Simulation summary

| Crystal | System | Method | Remark | Result |
|---|---|---|---|---|
| Pca2₁ HfO$_2$ with Ba on 3.12% and Mo on 3.12% of the cation sites | stress-free, one quasi-random Hf30BaMoO64 cell | r2SCAN meta-GGA | - | average low-frequency dielectric constant at constant strain 24.9; static dielectric constant along the long a axis at fixed strain 21.2; constant-strain static dielectric constant, b-axis component 27.4; κ along the polar axis c (static, fixed strain) 26.0 |
| RP-structured Sr$_4$Hf$_3$O$_{10}$ | (001) film at +2% biaxial strain, space group P21/c, the ideal Ruddlesden-Popper cell's axes a ≤ b, single domain at 0 K and fixed strain | DFT (PBEsol) | not checked against measurements; the Ruddlesden-Popper cell can't hold tilts that may lower it | mean static relative permittivity 34.7; out-of-plane static dielectric constant 18.8; static dielectric constant along a 42.6; static permittivity in the b direction 42.6; static permittivity parallel to the c axis 18.9 |
| Mg-doped polar orthorhombic Hf$_{0.75}$Zr$_{0.25}$O$_2$ (Pca2₁) with Mg on 3.12% of cation sites and charge-compensating vacancies on 1.56% of O sites | stress-free, one quasi-random Hf23Zr8MgO63 cell | DFT (PBEsol) | - | average low-frequency dielectric constant at constant strain 23.0; static dielectric constant along the long a axis at fixed strain 20.4; constant-strain static dielectric constant, b-axis component 24.9; κ along the polar axis c (static, fixed strain) 23.9 |
| (La, Li) co-doped BaTiO$_3$ perovskite (1 La and 1 Li on Ba sites per 8 f.u.) | lowest arrangement found, stress-free, space group P4mm, pseudocubic axes a ≤ b ≤ c, single domain at 0 K and fixed strain | r2SCAN+rVV10 with PBEsol's Born charges and ε∞ | this method missed its lab check; a very soft mode makes the permittivity uncertain along one axis; functionals disagree over twofold along one direction; the cell is polar, so this may be a frozen ferroelectric's response | mean static relative permittivity 1100; static dielectric constant along a 1640; static permittivity in the b direction 1640; static permittivity parallel to the c axis 28.9 |
| Al-substituted perovskite BaZrO$_3$ (1 Al_Zr + 1 H_i per 8 f.u.) | lowest arrangement found, stress-free, space group P1, pseudocubic axes a ≤ b ≤ c, single domain at 0 K and fixed strain | DFT-LDA | the same calculation in r2SCAN+rVV10 missed its lab check; a very soft mode makes the permittivity uncertain along one axis; functionals disagree on whether it's polar; the cell is polar, so this may be a frozen ferroelectric's response | mean static relative permittivity 43.0; static dielectric constant along a 40.8; static permittivity in the b direction 41.9; static permittivity parallel to the c axis 46.3 |
| P42/nmc HfO$_2$ containing 3.12 cation% Ca, compensating O vacancies on 1.56% and further uncompensated O vacancies on 3.12% of the O sites | stress-free, one quasi-random Hf31CaO61 cell | DFT (PBEsol) | the same calculation in r2SCAN+rVV10 missed its lab check; the tetragonal cell is distorted, and is tetragonal only on average | average low-frequency dielectric constant at constant strain 37.6; lowest principal static dielectric constant at constant strain 21.0; intermediate principal component of the static permittivity tensor (clamped) 39.3; highest principal static relative permittivity at constant strain 52.7 |
| polar orthorhombic (Pca21) ZrO2 with Ho on 18.8% of the cation sites and compensating vacancies on 4.69% of the O sites | stress-free, one quasi-random Zr26Ho6O61 cell | r2SCAN+rVV10 | the polar phase is strongly distorted; a more distorted form of the stress-free polar phase is lower | average low-frequency dielectric constant at constant strain 29.0; static dielectric constant along the long a axis at fixed strain 22.7; constant-strain static dielectric constant, b-axis component 26.5; κ along the polar axis c (static, fixed strain) 37.9 |
| SrZrO$_3$ (perovskite, 8 f.u. cell, 1 Na in place of Sr, 1 F in place of O) | lowest arrangement found, stress-free, space group Pm, pseudocubic axes a ≤ b ≤ c, single domain at 0 K and fixed strain | DFT-LDA | the same calculation in r2SCAN+rVV10 missed its lab check; the cell is polar, so this may be a frozen ferroelectric's response | mean static relative permittivity 31.2; static dielectric constant along a 32.8; static permittivity in the b direction 29.9; static permittivity parallel to the c axis 30.9 |
| Pca2₁ Hf$_{0.5}$Zr$_{0.5}$O$_2$ with Y on 9.38% and V on 9.38% of the cation sites | stress-free, one quasi-random Hf13Zr13Y3V3O64 cell | HSE06 hybrid DFT | the polar phase is strongly distorted | average low-frequency dielectric constant at constant strain 30.2; static dielectric constant along the long a axis at fixed strain 23.5; constant-strain static dielectric constant, b-axis component 31.8; κ along the polar axis c (static, fixed strain) 35.4 |
| yttrium- and tungsten-doped TiO$_2$ anatase (2 Y and 1 W in place of titanium in 16 formula units) | lowest arrangement found, stress-free, space group P1, the ideal anatase cell's axes a ≤ b, single domain at 0 K and fixed strain | r2SCAN+rVV10 with PBEsol's Born charges and ε∞ | this method missed its lab check; the cell is polar, so this may be a frozen ferroelectric's response | mean static relative permittivity 38.6; static dielectric constant along a 45.0; static permittivity in the b direction 48.3; static permittivity parallel to the c axis 22.3 |
| perovskite SrZrO3 with 2 Sc for Zr and 1 O vacancy in 8 formula units | lowest arrangement found, stress-free, space group Pm, pseudocubic axes a ≤ b ≤ c, single domain at 0 K and fixed strain | DFT (PBEsol) | the same calculation in r2SCAN+rVV10 missed its lab check; the cell is polar, so this may be a frozen ferroelectric's response | mean static relative permittivity 31.5; static dielectric constant along a 35.1; static permittivity in the b direction 30.0; static permittivity parallel to the c axis 29.5 |
| P21/c Hf$_{0.5}$Zr$_{0.5}$O$_2$ with 9.38% of the cations replaced by Sc and 9.38% by P | stress-free, one quasi-random Hf13Zr13Sc3P3O64 cell | DFT-LDA | - | average low-frequency dielectric constant at constant strain 17.5; lowest principal static dielectric constant at constant strain 14.9; intermediate principal component of the static permittivity tensor (clamped) 16.6; highest principal static relative permittivity at constant strain 21.0 |